r²SCAN gives the substitutional-interstitial Si-H pair (Si on the Cu site) in copper (space group Fm$\bar{3}$m) (cell with 108 lattice sites, defect–defect distance 2.19 Å, 4 bridging host atoms, H 5-fold coordinated to Cu) a change in total relaxation volume on association of the two defects of 0.5 Å^3, a largest displacement among the host lattice atoms of 0.11 Å, a partial charge on silicon from Bader analysis of 0.15 e, a shortest Si-Cu interatomic distance of 2.45 Å, an off-center displacement of Si of 0.15 Å and a partial charge on hydrogen from Bader analysis of -0.28 e. r²SCAN predicts that the Al-C pair (Al on Rh's site and interstitial C) in Rh (space group Fm-3m) (108-site supercell, 3.36 Å apart, sharing 3 host neighbours, C beside 6 Rh) has a change in total relaxation volume on association of the two defects of -0.1 Å^3, a largest displacement among the host lattice atoms of 0.10 Å, a partial charge on aluminum from Bader analysis of 2.06 e, a shortest Al-Rh interatomic distance of 2.65 Å, an off-center displacement of Al of 0.04 Å and a partial charge on carbon from Bader analysis of -0.55 e. r²SCAN gives the substitutional In-Pt pair (both on Ag sites) in metallic silver (space group Fm$\bar{3}$m) (supercell of 108 sites, pair distance 2.78 Å, ideal sites 2.90 Å apart, 4 shared host neighbours) a change in total relaxation volume on association of the two defects of 0.3 Å^3, a largest displacement among the host lattice atoms of 0.05 Å, a partial charge on indium from Bader analysis of 0.55 e, a shortest In-Ag interatomic distance of 2.91 Å, an off-center displacement of In of 0.09 Å and a partial charge on platinum from Bader analysis of -0.59 e. r²SCAN predicts that the substitutional-interstitial Mn-O pair (Mn on the Al site) in aluminium (space group Fm$\bar{3}$m) (108-site supercell, pair separation 4.35 Å, 1 common host neighbor, O coordinated by 4 Al) has a change in total relaxation volume on association of the two defects of 0.5 Å^3, a largest displacement among the host lattice atoms of 0.17 Å, a partial charge on manganese from Bader analysis of -0.32 e, a shortest Mn-Al interatomic distance of 2.69 Å, an off-center displacement of Mn of 0.02 Å and a partial charge on oxygen from Bader analysis of -1.86 e.